compound; symmetry; system; experiment; theory; remark; result
Mn3SnAs; P-4m2; -; -; PBEsol; -; "density 6.423 g cm⁻³; mean nearest-neighbour distance 2.457 Å; unit-cell parameter a 4.208 Å; c lattice constant 5.234 Å; mean distance between the tin site and the 8 closest atoms 2.802 Å"
AlTe; R-3m; -; -; r2SCAN+D3(BJ); -; "density 4.096 g cm⁻³; mean nearest-neighbour distance 2.608 Å; unit-cell parameter a 4.092 Å; c lattice constant 25.93 Å; smallest separation between any aluminum atom and another atom 2.541 Å"
Hf2ZrN; C2; -; -; r²SCAN; -; "density 10.85 g cm⁻³; mean nearest-neighbour distance 2.241 Å; unit-cell parameter a 5.614 Å; b 9.665 Å; c lattice constant 5.216 Å; ∠(a, c) of the conventional cell 90.69 degrees"
Ta2Ir; I4/mcm; -; -; r²SCAN; -; "density 17.68 g cm⁻³; mean nearest-neighbour distance 2.684 Å; unit-cell parameter a 6.294 Å; c lattice constant 5.254 Å; mean distance between the iridium site and the 10 closest atoms 2.696 Å"
Mg3Zn3S2TeSe3; Cm; -; -; r²SCAN; -; "density 3.977 g cm⁻³; mean nearest-neighbour distance 2.448 Å; unit-cell parameter a 17.81 Å; b 4.101 Å; c lattice constant 8.204 Å; ∠(a, c) of the conventional cell 103.5 degrees"
Cu2CdSiSe2Te2; Fmm2; -; -; r²SCAN; -; "density 5.622 g cm⁻³; mean nearest-neighbour distance 2.455 Å; unit-cell parameter a 8.386 Å; b 8.458 Å; c lattice constant 11.34 Å; mean distance between the cadmium site and the 4 closest atoms 2.761 Å"
Cu3AsTe2Se2; C2; -; -; r²SCAN; -; "density 5.902 g cm⁻³; mean nearest-neighbour distance 2.437 Å; unit-cell parameter a 12.79 Å; b 5.775 Å; c lattice constant 5.778 Å; ∠(a, c) of the conventional cell 116.5 degrees"
CdHg4S5; Imm2; -; -; r²SCAN; -; "density 6.891 g cm⁻³; mean nearest-neighbour distance 2.557 Å; unit-cell parameter a 4.189 Å; b 20.92 Å; c lattice constant 5.912 Å; mean distance between the sulfur site and the 4 closest atoms 2.563 Å"
Na3TaSe4; I-42m; -; -; r²SCAN; -; "density 3.660 g cm⁻³; mean nearest-neighbour distance 2.584 Å; unit-cell parameter a 6.458 Å; mean distance between the tantalum site and the 4 closest atoms 2.399 Å"
Ti2CuAl5; P4/mmm; -; -; r²SCAN; -; "density 3.967 g cm⁻³; mean nearest-neighbour distance 2.698 Å; unit-cell parameter a 3.815 Å; c lattice constant 8.458 Å; mean distance between the titanium site and the 12 closest atoms 2.798 Å"
Sc3Rb2CuO6; C2/m; -; -; HSE06; -; "density 4.515 g cm⁻³; mean nearest-neighbour distance 2.139 Å; unit-cell parameter a 5.704 Å; b 9.645 Å; c lattice constant 6.263 Å; ∠(a, c) of the conventional cell 96.62 degrees"
Sc2SbAs; P4/mmm; -; -; PBEsol; -; "density 5.342 g cm⁻³; mean nearest-neighbour distance 2.813 Å; average distance d_avg from Sb to the 6 nearest atoms 2.814 Å; average distance d_avg from As to the 6 nearest atoms 2.814 Å"
In3PAs2; P3m1; -; -; r²SCAN; -; "density 5.275 g cm⁻³; mean nearest-neighbour distance 2.600 Å; unit-cell parameter a 4.271 Å; c lattice constant 10.47 Å; mean distance between the arsenic site and the 4 closest atoms 2.631 Å"
Cd3Hg3Se2Te4; C222; -; -; r²SCAN; -; "density 6.695 g cm⁻³; mean nearest-neighbour distance 2.756 Å; unit-cell parameter a 6.441 Å; b 19.21 Å; c lattice constant 6.443 Å; average distance d_avg from Hg to the 4 nearest atoms 2.793 Å"
Ca2Au2AsP; P3m1; -; -; PBEsol; -; "density 7.639 g cm⁻³; mean nearest-neighbour distance 2.704 Å; unit-cell parameter a 4.312 Å; c lattice constant 7.830 Å; mean distance between the phosphorus site and the 3 closest atoms 2.490 Å"
La6P4TeSe; C2/m; -; -; r²SCAN; -; "density 5.558 g cm⁻³; mean nearest-neighbour distance 2.988 Å; unit-cell parameter a 7.518 Å; b 13.09 Å; c lattice constant 7.513 Å; ∠(a, c) of the conventional cell 109.8 degrees"
Sr3Ca5Ru2N8; P1; -; -; r²SCAN; -; "density 4.428 g cm⁻³; mean nearest-neighbour distance 2.159 Å; unit-cell parameter a 6.143 Å; b 6.158 Å; c lattice constant 8.772 Å; average distance d_avg from Ca to the 4 nearest atoms 2.479 Å"
MnBeZn2O4; I-42m; -; -; HSE06; -; "density 5.035 g cm⁻³; mean nearest-neighbour distance 1.792 Å; unit-cell parameter a 4.484 Å; c lattice constant 8.488 Å; mean distance between the manganese site and the 4 closest atoms 2.057 Å"
TiCr3; Immm; -; -; r²SCAN; -; "density 6.816 g cm⁻³; mean nearest-neighbour distance 2.472 Å; unit-cell parameter a 2.914 Å; b 4.102 Å; c lattice constant 8.309 Å; mean distance between the titanium site and the 8 closest atoms 2.567 Å"
Ta3GeAs5; C2; -; -; PBEsol; -; "density 11.20 g cm⁻³; mean nearest-neighbour distance 2.699 Å; unit-cell parameter a 4.938 Å; b 8.498 Å; c lattice constant 6.996 Å; ∠(a, c) of the conventional cell 90.84 degrees"
CdSnSeTe; R3m; -; -; PBEsol; -; "density 5.235 g cm⁻³; mean nearest-neighbour distance 2.781 Å; unit-cell parameter a 4.290 Å; c lattice constant 26.14 Å; mean distance between the tin site and the 4 closest atoms 3.059 Å"
CrCu5; Cmmm; -; -; PBEsol; not the ground state; "density 8.671 g cm⁻³; mean nearest-neighbour distance 2.527 Å; unit-cell parameter a 3.657 Å; b 10.75 Å; c lattice constant 3.603 Å; mean distance between the copper site and the 12 closest atoms 2.554 Å"
NbO; Pm-3m; +2% biaxial strain in the (110) plane; unstrained NbO (cubic, Pm-3m): density = 7.3 g/cm³ (theoretical density); r²SCAN; -; "density 7.045 g cm⁻³; mean nearest-neighbour distance 2.116 Å; minimum first-shell distance around O 2.116 Å; maximum first-shell bond length around oxygen 2.151 Å; lattice strain Δd/d0 of the (110) planes -1.382 %"
ScMnCo4; F-43m; -; -; PBEsol; -; "density 7.493 g cm⁻³; mean nearest-neighbour distance 2.490 Å; unit-cell parameter a 6.676 Å; mean distance between the scandium site and the 16 closest atoms 2.799 Å"